Calculated properties

DFT (LDA) predicts that Cd5MgS4Se2 in Pmm2 has a volume of 25 Å³ per atom.
PET-OMat-S+D3(BJ) (machine-learned potential) predicts that In₂Al₄AsP₃Sb₂ in C2 (remark: without LO-TO splitting) has an ω_max(Γ) of 402 cm⁻¹.
DFT (LDA) predicts that niobium tungsten oxide (NbWO₄) in Pm has a volume of 11 Å³ per atom.
DFT (LDA) predicts that potassium tin hydride (K₂SnH₆) in Fm3̄m has a ΔE_f of -0.1 eV per atom.
MACE-MPA-0 (machine-learned potential) predicts that niobium palladium silicide (NbPdSi) in P6̄2m has a ΔE_f of -0.6 eV per atom.
DFT-PBEsol predicts that HfSn2SSe5 in P3m1 has a calculated E_g (direct) of 0.926 eV.
TPSS predicts that the Ti-Nb-Mo-Al compound TiNbMoAl in P4mm has a DOS within ~0.4 eV of E_F of 0.576 states/eV per atom.
PBEsol+DMFT gives MnGaGe in P4/nmm (-1.6% uniaxial strain along [100]) a largest paramagnetic-state d-shell local moment at long times of 2.359 μ_B and a maximum instantaneous local moment of a d shell of 2.866 μ_B.
HSE12s gives the Ti-Co-Ag compound TiCoAg in I4mm an elastic stiffness constant C44 of 90.14 GPa and a Poisson's ratio (Hill) of 0.277.
PET-OMAD-S (machine-learned potential) predicts that rubidium lithium magnesium selenide (RbLiMgSe₂) in I4̄m2 has a bulk modulus of 24 GPa.
DFT-PBEsol gives Zr3ZnGa3Ge2 in P-62m a ΔE_f of -0.5 eV per atom.
DFT-HSE06 predicts that the Pd-In compound Pd₂In₃ in P3̄m1 (uniaxially strained by +2% along [112̄0], zero transverse strain) (remark: doubtful: differences from other cells or methods may come from unequal k-meshes, smearings or other settings; without LO-TO splitting) has an ω_max(Γ) of 182 cm⁻¹.
DFT-HSE06 predicts that CaZrO₃ (calcium zirconium oxide) in R3̄c (remark: doubtful: two programs disagree under PBEsol) has a calculated bandgap energy of 5.6 eV.
r²SCAN+D3(BJ)-ATM gives KHBr₂ in C2/c (in the KHI₂ lattice) (remark: without LO-TO splitting) an ω_max(Γ) of 971 cm⁻¹.
DFT-r2SCAN predicts that cesium potassium iodide (CsK₂I₃) in P3̄m1 has a volume of 49 Å³ per atom.
DFT-HSE06 gives RhSi (rhodium monosilicide) in P2₁/c a DOS within ~0.2 eV of E_F of 0.040 states/eV per atom.
BEEF-vdW predicts that the Cr-Cu-Al compound CrCuAl in P4/nmm has a volume of 13 Å³ per atom.
GFN1-xTB (tight binding) gives tin silicide (SnSi₇) in P4̄m2 (+0.5% (001) biaxial strain) a strain energy of 0.395 meV/atom and an average in-plane stress (tensile positive) of 0.578 GPa.
DFT-HSE06 predicts that LiHSe (lithium hydroselenide) in Cc (-0.8% [001] uniaxial strain) has a calculated bandgap energy of 3.8 eV.
DFT-HSE06 gives Ca2SF2 in P-3m1 a calculated bandgap energy of 4.8 eV.
rMGGAC gives CdZn₄SSe₄ in I4̄m2 a calculated E_g (direct) of 2.422 eV.
DFT-PBEsol predicts that lithium thallium bromide (LiTlBr₂) in Cmcm has a m_h* (harmonic average over directions) of 0.673 m0.
r²SCAN+rVV10 predicts that Y2Ni2Sn in Immm has a volume of 20 Å³ per atom.
PBEsol+D3(BJ) predicts that SnGe₄C in Imm2 (at p = 3 GPa) has a DOS within ~0.2 eV of E_F of 0.145 states/eV per atom.
DFT-PBEsol predicts that HfTiN₂O in I4mm (+1.6% (110) biaxial strain) (remark: doubtful) has a static k value of 28.
PET-MAD-S 1.6 (machine-learned potential) predicts that indium aluminum gallium sulfide (In₂AlGaS₄) in Cm has a volume of 24 Å³ per atom.
DFT (LDA) predicts that NbWSi₂C₄ in P3m1 has a DOS within ~0.2 eV of E_F of 0.369 states/eV per atom.
r²SCAN+D3(BJ) gives Sn₃PtS₆Se₂ in P3m1 (-1.2% [112̄0] uniaxial strain) a mean strain normal to the load axis of 0.355 %.
DFT (LDA) gives rubidium sodium zinc phosphide (RbNaZn₂P₂) in P3̄m1 a volume of 21 Å³ per atom.
PBEsol+SOC predicts that Si₆MoWCo₄ in I4/mmm has a DOS within ~0.4 eV of E_F of 0.729 states/eV per atom.
DFT-HSE06 predicts that barium nickel arsenide (BaNiAs₂) in Cmcm has a DOS within ~0.2 eV of E_F of 0.288 states/eV per atom.
PET-OMat-S (machine-learned potential) predicts that the Ti-Ni-Pd compound Ti₂Ni₃Pd₃ in C222 has a bulk modulus of 183 GPa.